- Ce4Pd8CuPtGa6 in I-42m, #121: MS0 (remark: doubtful: it includes the strain energy of another functional's geometry) energy of mixing from Ce2Pd4CuGa3 and Ce2Pd4PtGa3 in the P-4m2 structure -13.39 meV/atom